When the neutral Sc vacancy (V_Sc) in ScRh2NiB (space group No. 123) (30 atoms per supercell, pure elements as reference) is calculated with r2SCAN, the energy of formation is 5.54 eV.